{"compound": "wurtz-stannite Cu2HgSiSe4", "method": "r²SCAN with spin–orbit coupling", "remark": "The undoped crystal's own electrons and holes change the coefficient by 10 μV/K or more up to 10¹⁹ per cm³ at 600 K and up to 10²⁰ at 900 K, and the second set's often at heavier doping and lower temperature too. Those values, of which some even have their sign reversed, hang on the gap, and on giving electrons and holes the same relaxation time. r2SCAN usually makes a gap too narrow. HSE06 gives these bands a gap of 1.01 eV", "relaxation-time-normalized electrical conductivity of the undoped crystal parallel to the a axis at 300 K [×10¹⁸ per Ω m s]": 0.0057, "relaxation-time-normalized electrical conductivity of the undoped crystal parallel to the a axis at 600 K [×10¹⁸ per Ω m s]": 0.26, "relaxation-time-normalized electrical conductivity of the undoped crystal parallel to the a axis at 900 K [×10¹⁸ per Ω m s]": 1.1, "undoped electrical conductivity over relaxation time along the b axis at 300 K [×10¹⁸ per Ω m s]": 0.0040, "undoped electrical conductivity over relaxation time along the b axis at 600 K [×10¹⁸ per Ω m s]": 0.18, "undoped electrical conductivity over relaxation time along the b axis at 900 K [×10¹⁸ per Ω m s]": 0.75}
{"compound": "Ru2Si3", "space_group": "Pbcn", "method": "HSE06 with spin–orbit coupling", "600 K conductivity-to-relaxation-time ratio (undoped) [×10¹⁸ per Ω m s]": 0.00015, "900 K conductivity-to-relaxation-time ratio (undoped) [×10¹⁸ per Ω m s]": 0.0089}
{"compound": "Mg3Nb6O11", "space_group": "P-3m1", "method": "r²SCAN with spin–orbit coupling", "remark": "The undoped crystal's own electrons and holes change the coefficient by 10 μV/K or more up to 10¹⁹ per cm³ at 600 K and up to 10²⁰ at 900 K, and the second set's often at heavier doping and lower temperature too. Those values, of which some even have their sign reversed, hang on the gap, and on giving electrons and holes the same relaxation time. r2SCAN usually makes a gap too narrow. HSE06 gives these bands a gap of 1.20 eV", "300 K conductivity-to-relaxation-time ratio (undoped) [×10¹⁸ per Ω m s]": 0.00035, "600 K conductivity-to-relaxation-time ratio (undoped) [×10¹⁸ per Ω m s]": 0.098, "900 K conductivity-to-relaxation-time ratio (undoped) [×10¹⁸ per Ω m s]": 0.77}
{"compound": "Cu2CdSnSe2S2", "space_group": "C2", "method": "r²SCAN with spin–orbit coupling", "remark": "The undoped crystal's own electrons and holes change the coefficient by 10 μV/K or more up to 10¹⁹ per cm³ at 300 K, up to 10²⁰ at 600 K and up to 10²⁰ at 900 K, and the second set's often at heavier doping and lower temperature too. Those values, of which some even have their sign reversed, hang on the gap, and on giving electrons and holes the same relaxation time. r2SCAN usually makes a gap too narrow. HSE06 gives these bands a gap of 0.83 eV", "σ/τ (undoped, best-conducting axis, 300 K) [×10¹⁸ per Ω m s]": 0.16, "σ/τ (undoped, best-conducting axis, 600 K) [×10¹⁸ per Ω m s]": 1.1, "σ/τ (undoped, best-conducting axis, 900 K) [×10¹⁸ per Ω m s]": 2.5, "undoped σ/τ along the second-best conducting axis at 300 K [×10¹⁸ per Ω m s]": 0.13, "undoped σ/τ along the second-best conducting axis at 600 K [×10¹⁸ per Ω m s]": 0.89, "undoped σ/τ along the second-best conducting axis at 900 K [×10¹⁸ per Ω m s]": 2.2}
{"compound": "bismuth disulfide", "space_group": "C2/m", "method": "HSE06 with spin–orbit coupling", "σ/τ (undoped, best-conducting axis, 600 K) [×10¹⁸ per Ω m s]": 7.6e-05, "σ/τ (undoped, best-conducting axis, 900 K) [×10¹⁸ per Ω m s]": 0.0080, "undoped σ/τ along the second-best conducting axis at 600 K [×10¹⁸ per Ω m s]": 4.9e-05, "undoped σ/τ along the second-best conducting axis at 900 K [×10¹⁸ per Ω m s]": 0.0057, "electrical conductivity divided by relaxation time (undoped, third-best conducting axis, 600 K) [×10¹⁸ per Ω m s]": 1.3e-05, "electrical conductivity divided by relaxation time (undoped, third-best conducting axis, 900 K) [×10¹⁸ per Ω m s]": 0.0014}
{"compound": "HgZnTe2", "space_group": "Cm", "method": "r²SCAN with spin–orbit coupling", "remark": "The undoped crystal's own electrons and holes change the coefficient by 10 μV/K or more up to 10¹⁸ per cm³ at 600 K and up to 10¹⁹ at 900 K, and the second set's often at heavier doping and lower temperature too. Those values, of which some even have their sign reversed, hang on the gap, and on giving electrons and holes the same relaxation time. r2SCAN usually makes a gap too narrow. HSE06 gives these bands a gap of 0.72 eV", "electrical conductivity divided by relaxation time (undoped, third-best conducting axis, 300 K) [×10¹⁸ per Ω m s]": 0.0015, "electrical conductivity divided by relaxation time (undoped, third-best conducting axis, 600 K) [×10¹⁸ per Ω m s]": 0.094, "electrical conductivity divided by relaxation time (undoped, third-best conducting axis, 900 K) [×10¹⁸ per Ω m s]": 0.45}
{"compound": "MgSiAsP", "space_group": "Cc", "method": "r²SCAN with spin–orbit coupling", "σ/τ (undoped, best-conducting axis, 900 K) [×10¹⁸ per Ω m s]": 0.00044, "undoped σ/τ along the second-best conducting axis at 900 K [×10¹⁸ per Ω m s]": 0.00042, "electrical conductivity divided by relaxation time (undoped, third-best conducting axis, 900 K) [×10¹⁸ per Ω m s]": 0.00041}
{"compound": "AgRhF4", "space_group": "P21/c", "method": "r²SCAN with spin–orbit coupling", "remark": "The undoped crystal's own electrons and holes change the coefficient by 10 μV/K or more up to 10¹⁸ per cm³ at 600 K and up to 10¹⁹ at 900 K, and the second set's often at heavier doping and lower temperature too. Those values hang on the gap, and on giving electrons and holes the same relaxation time. r2SCAN usually makes a gap too narrow. HSE06 gives these bands a gap of 2.27 eV", "600 K conductivity-to-relaxation-time ratio (undoped) [×10¹⁸ per Ω m s]": 0.0027, "900 K conductivity-to-relaxation-time ratio (undoped) [×10¹⁸ per Ω m s]": 0.068}
{"compound": "KCu3Se2", "space_group": "C2/m", "method": "r²SCAN with spin–orbit coupling", "remark": "The undoped crystal's own electrons and holes change the coefficient by 10 μV/K or more up to 10¹⁹ per cm³ at 600 K and up to 10²⁰ at 900 K, and the second set's often at heavier doping and lower temperature too. Those values, of which some even have their sign reversed, hang on the gap, and on giving electrons and holes the same relaxation time. r2SCAN usually makes a gap too narrow. HSE06 gives these bands a gap of 1.02 eV", "electrical conductivity divided by relaxation time (undoped, third-best conducting axis, 300 K) [×10¹⁸ per Ω m s]": 0.0013, "electrical conductivity divided by relaxation time (undoped, third-best conducting axis, 600 K) [×10¹⁸ per Ω m s]": 0.13, "electrical conductivity divided by relaxation time (undoped, third-best conducting axis, 900 K) [×10¹⁸ per Ω m s]": 0.72}
{"compound": "ZrTi2N4", "space_group": "Cmcm", "method": "HSE06 with spin–orbit coupling", "300 K conductivity-to-relaxation-time ratio (undoped) [×10¹⁸ per Ω m s]": 10, "600 K conductivity-to-relaxation-time ratio (undoped) [×10¹⁸ per Ω m s]": 12, "900 K conductivity-to-relaxation-time ratio (undoped) [×10¹⁸ per Ω m s]": 15}
{"compound": "AgCuIn2S4", "space_group": "I-4", "method": "HSE06 with spin–orbit coupling", "relaxation-time-normalized electrical conductivity of the undoped crystal parallel to the a axis at 900 K [×10¹⁸ per Ω m s]": 0.0030, "σ_c/τ (undoped, 900 K) [×10¹⁸ per Ω m s]": 0.0030}
{"compound": "LaCoC2", "space_group": "Cc", "method": "r²SCAN with spin–orbit coupling", "remark": "The undoped crystal's own electrons and holes change the coefficient by 10 μV/K or more up to 10²⁰ per cm³ at 300 K, up to 10²¹ at 600 K and up to 10²¹ at 900 K, and the second set's often at heavier doping and lower temperature too. Those values, of which some even have their sign reversed, hang on the gap, and on giving electrons and holes the same relaxation time. r2SCAN usually makes a gap too narrow. HSE06 gives these bands a gap of 0.31 eV", "electrical conductivity divided by relaxation time (undoped, third-best conducting axis, 300 K) [×10¹⁸ per Ω m s]": 1.7, "electrical conductivity divided by relaxation time (undoped, third-best conducting axis, 600 K) [×10¹⁸ per Ω m s]": 4.2, "electrical conductivity divided by relaxation time (undoped, third-best conducting axis, 900 K) [×10¹⁸ per Ω m s]": 6.6}
{"compound": "Sr6GaN5", "space_group": "P63/mcm", "method": "HSE06 with spin–orbit coupling", "900 K conductivity-to-relaxation-time ratio (undoped) [×10¹⁸ per Ω m s]": 0.0080}
{"compound": "HgCd3Te4", "space_group": "P-4m2", "method": "HSE06 with spin–orbit coupling", "relaxation-time-normalized electrical conductivity of the undoped crystal parallel to the a axis at 600 K [×10¹⁸ per Ω m s]": 0.00093, "relaxation-time-normalized electrical conductivity of the undoped crystal parallel to the a axis at 900 K [×10¹⁸ per Ω m s]": 0.025, "σ_c/τ (undoped, 600 K) [×10¹⁸ per Ω m s]": 0.00090, "σ_c/τ (undoped, 900 K) [×10¹⁸ per Ω m s]": 0.024}
{"compound": "PdGeS", "space_group": "Pca21", "method": "HSE06 with spin–orbit coupling", "σ_c/τ (undoped, 300 K) [×10¹⁸ per Ω m s]": 0.00038, "σ_c/τ (undoped, 600 K) [×10¹⁸ per Ω m s]": 0.097, "σ_c/τ (undoped, 900 K) [×10¹⁸ per Ω m s]": 0.80}
{"compound": "CaTi2SnO6", "space_group": "Amm2", "method": "r²SCAN with spin–orbit coupling", "relaxation-time-normalized electrical conductivity of the undoped crystal parallel to the a axis at 900 K [×10¹⁸ per Ω m s]": 4.9e-05, "undoped electrical conductivity over relaxation time along the b axis at 900 K [×10¹⁸ per Ω m s]": 5e-05, "σ_c/τ (undoped, 900 K) [×10¹⁸ per Ω m s]": 5.7e-05}
{"compound": "hafnium(IV) sulfide", "space_group": "P63/mmc", "method": "r²SCAN with spin–orbit coupling", "remark": "The undoped crystal's own electrons and holes change the coefficient by 10 μV/K or more up to 10¹⁸ per cm³ at 900 K, and the second set's often at heavier doping and lower temperature too. Those values hang on the gap, and on giving electrons and holes the same relaxation time. r2SCAN usually makes a gap too narrow. HSE06 gives these bands a gap of 1.82 eV", "900 K conductivity-to-relaxation-time ratio (undoped) [×10¹⁸ per Ω m s]": 0.0053}
{"compound": "SrCaZnSbAs", "space_group": "Cmc21", "method": "r²SCAN with spin–orbit coupling", "remark": "The undoped crystal's own electrons and holes change the coefficient by 10 μV/K or more up to 10¹⁸ per cm³ at 900 K, and the second set's often at heavier doping and lower temperature too. Those values hang on the gap, and on giving electrons and holes the same relaxation time. r2SCAN usually makes a gap too narrow. HSE06 gives these bands a gap of 0.83 eV", "relaxation-time-normalized electrical conductivity of the undoped crystal parallel to the a axis at 300 K [×10¹⁸ per Ω m s]": 9.5e-06, "relaxation-time-normalized electrical conductivity of the undoped crystal parallel to the a axis at 600 K [×10¹⁸ per Ω m s]": 0.012, "relaxation-time-normalized electrical conductivity of the undoped crystal parallel to the a axis at 900 K [×10¹⁸ per Ω m s]": 0.17, "undoped electrical conductivity over relaxation time along the b axis at 300 K [×10¹⁸ per Ω m s]": 2.5e-06, "undoped electrical conductivity over relaxation time along the b axis at 600 K [×10¹⁸ per Ω m s]": 0.0033, "undoped electrical conductivity over relaxation time along the b axis at 900 K [×10¹⁸ per Ω m s]": 0.049}
{"compound": "YCuPb", "space_group": "P63mc", "method": "r²SCAN with spin–orbit coupling", "remark": "The undoped crystal's own electrons and holes change the coefficient by 10 μV/K or more up to 10²⁰ per cm³ at 300 K, up to 10²⁰ at 600 K and up to 10²¹ at 900 K, and the second set's often at heavier doping and lower temperature too. Those values, of which some even have their sign reversed, hang on the overlap, and on giving electrons and holes the same relaxation time. r2SCAN can close a real gap. HSE06 gives these bands no gap", "relaxation-time-normalized electrical conductivity of the undoped crystal parallel to the a axis at 300 K [×10¹⁸ per Ω m s]": 82, "relaxation-time-normalized electrical conductivity of the undoped crystal parallel to the a axis at 600 K [×10¹⁸ per Ω m s]": 82, "relaxation-time-normalized electrical conductivity of the undoped crystal parallel to the a axis at 900 K [×10¹⁸ per Ω m s]": 82, "σ_c/τ (undoped, 300 K) [×10¹⁸ per Ω m s]": 29, "σ_c/τ (undoped, 600 K) [×10¹⁸ per Ω m s]": 30, "σ_c/τ (undoped, 900 K) [×10¹⁸ per Ω m s]": 33}
{"compound": "MgPdPt2O6", "space_group": "Cmmm", "method": "r²SCAN with spin–orbit coupling", "remark": "The undoped crystal's own electrons and holes change the coefficient by 10 μV/K or more up to 10¹⁹ per cm³ at 900 K, and the second set's often at heavier doping and lower temperature too. Those values hang on the gap, and on giving electrons and holes the same relaxation time. r2SCAN usually makes a gap too narrow. HSE06 gives these bands a gap of 2.18 eV", "600 K conductivity-to-relaxation-time ratio (undoped) [×10¹⁸ per Ω m s]": 0.0011, "900 K conductivity-to-relaxation-time ratio (undoped) [×10¹⁸ per Ω m s]": 0.044}
{"compound": "Rb2Pd3S4", "space_group": "Fmmm", "method": "r²SCAN with spin–orbit coupling", "remark": "The undoped crystal's own electrons and holes change the coefficient by 10 μV/K or more up to 10¹⁸ per cm³ at 900 K, and the second set's often at heavier doping and lower temperature too. Those values hang on the gap, and on giving electrons and holes the same relaxation time. r2SCAN usually makes a gap too narrow. HSE06 gives these bands a gap of 2.20 eV", "relaxation-time-normalized electrical conductivity of the undoped crystal parallel to the a axis at 900 K [×10¹⁸ per Ω m s]": 0.0046, "undoped electrical conductivity over relaxation time along the b axis at 900 K [×10¹⁸ per Ω m s]": 0.0030, "σ_c/τ (undoped, 900 K) [×10¹⁸ per Ω m s]": 0.0034}
{"compound": "Ru2VGa", "space_group": "Fm-3m", "method": "r²SCAN with spin–orbit coupling", "remark": "The undoped crystal's own electrons and holes change the coefficient by 10 μV/K or more up to 10²¹ per cm³ at 300 K, up to 10²¹ at 600 K and up to 10²¹ at 900 K, and the second set's often at heavier doping and lower temperature too. Those values hang on the overlap, and on giving electrons and holes the same relaxation time. HSE06 gives these bands no gap", "300 K conductivity-to-relaxation-time ratio (undoped) [×10¹⁸ per Ω m s]": 92, "600 K conductivity-to-relaxation-time ratio (undoped) [×10¹⁸ per Ω m s]": 93, "900 K conductivity-to-relaxation-time ratio (undoped) [×10¹⁸ per Ω m s]": 96}
{"compound": "La3BO3N2", "space_group": "Pnma", "method": "r²SCAN with spin–orbit coupling", "relaxation-time-normalized electrical conductivity of the undoped crystal parallel to the a axis at 900 K [×10¹⁸ per Ω m s]": 0.00051, "undoped electrical conductivity over relaxation time along the b axis at 900 K [×10¹⁸ per Ω m s]": 0.00077, "σ_c/τ (undoped, 900 K) [×10¹⁸ per Ω m s]": 0.00050}
{"compound": "Zr3Pd4Bi2Sb2", "space_group": "I-42m", "method": "HSE06 with spin–orbit coupling", "600 K conductivity-to-relaxation-time ratio (undoped) [×10¹⁸ per Ω m s]": 0.0032, "900 K conductivity-to-relaxation-time ratio (undoped) [×10¹⁸ per Ω m s]": 0.087}